DFT results

When a N substitutional on P in triclinic RuP4 (2i site at (0.27, 0.43, 0.45)) is calculated with r²SCAN with HSE06 band edges (remark: further charges may be stable), the unpaired-electron count n_unp at a net charge of +2 is 0.00, the unpaired-electron count n_unp at a net charge of +1 is 1, the unpaired-electron count n_unp at a net charge of 0 is 0.00 and the unpaired-electron count n_unp at a net charge of -1 is 1.
When Se on As's site in Cd2SiAs4 (Pnma) (site 4c at 0.1 0.25 0.96, in the growth that favours it most) is calculated with r²SCAN with HSE06 band edges (remark: further charges may be stable), the defect formation energy at the valence band maximum (q = +1) is 0.57 eV and the defect formation energy at the valence band maximum (q = 0) is 1.33 eV.
We ran HSE on a F substitutional on Se in Cd2OSe (I-42d) and found that its (0/+1) thermodynamic transition level above the valence band edge is 0.84 eV and its (0/+1) thermodynamic transition level below the conduction band edge is 0.00 eV.
We ran HSE on the (110) surface of Ba5Ir2O10 (C2221) (ending in half a plane of Ba4O2 over O, from the bulk band edges) and found that its EA is 2.92 eV.
When a (110) slab of Nb8SrO14 (Pbam) (outermost layer Nb, subsurface 2 O, from the bulk band edges) is calculated with HSE, the ionization potential (IP) is 4.84 eV.
We ran HSE on a (010) slab of Tutton salt K2Ni(SO4)2·6H2O (outermost layer O, subsurface H, from the bulk band edges) and found that its EA is 1.23 eV.
When a S substitutional on O in tetragonal rutile SnO2 is calculated with r²SCAN with HSE06 band edges, the zero-phonon line energy E_ZPL for capture of an electron by the defect with charge +1 is 1.71 eV, the lattice reorganization energy λ (e⁻ capture, initial q = +1) is 0.70 eV, the mean phonon energy ħω for electron capture at q = +1 is 57 meV, the lower bound on the Huang–Rhys factor S for electron capture in charge state +1 is 12.3, the classical ΔE_b for nonradiative electron capture at charge +1 is 0.36 eV and the peak photon energy emitted if electron capture by the +1 charge state is radiative is 1.01 eV.
We ran r²SCAN with HSE06 band edges on a S substitutional on P in FeSi4P4 (P1) (Wyckoff position 1a (0.16, 0.01, 0.31)) and found that its (0/+1) thermodynamic transition level above the valence band edge is 1.83 eV and its (0/+1) thermodynamic transition level below the conduction band edge is 0.04 eV.
When Si on Al's site next to interstitial O in α-Al2O3 (R-3c) is calculated with PBE0, the binding energy E_b (positive = bound) for (Si_Al-O_i)⁺² formed from Si_Al⁺¹ + O_i⁺¹ is -0.18 eV, the binding energy E_b (positive = bound) for (Si_Al-O_i)⁺¹ formed from Si_Al⁺¹ + O_i⁰ is 0.30 eV, the binding energy E_b (positive = bound) for (Si_Al-O_i)⁻¹ formed from Si_Al⁺¹ + O_i⁻² is 0.97 eV and the binding energy E_b (positive = bound) for (Si_Al-O_i)⁻³ formed from Si_Al⁻¹ + O_i⁻² is 0.36 eV.
We ran r²SCAN on a neutral Cu vacancy in Cu2MgO4 (I41/a) (Cu-rich) and found that its formation energy of the unrelaxed defect is 5.49 eV and its ΔM_tot is 0.9 Bohr magnetons.
We ran r²SCAN on a (10-1) slab of MgBi4O8 (P-1) (outermost layer Bi, subsurface O, from the bulk band edges) and found that its ionization potential (IP) is 4.45 eV.
When a Mg substitutional on Cu in sulvanite NbCu3Te4 (P-43m) is calculated with HSE (remark: further charges may be stable), the (0/+1) thermodynamic transition level above the valence band edge is 1.02 eV and the (0/+1) thermodynamic transition level below the conduction band edge is 0.50 eV.
When a N substitutional on S in NaRbS (P4/nmm) is calculated with r²SCAN+rVV10 with HSE06 band edges, the FWHM at 300 K of the luminescence from hole capture by a centre of charge -1 is 0.42 eV.
We ran r²SCAN on a (001) slab of Ir2MnCr (P4/mmm) (outermost layer 2 Ir, subsurface CrMn) and found that its electron work function is 5.02 eV.
When a (011) slab of Ru3W (Pmm2) (outermost layer half a plane of Ru, subsurface W and, on the other side, outermost layer half a plane of Ru, subsurface Ru and Ru) is calculated with r²SCAN, the mean E_surf is 3.26 J/m² and the directionally averaged mean tensile surface stress f is 2.6 N/m.
When a (110) slab of AlNaP2S6 (Fdd2) (outermost layer 2 S (out of 6 S), subsurface 4 S (out of 6 S) and P, from the bulk band edges) is calculated with r²SCAN, the EA is 3.79 eV.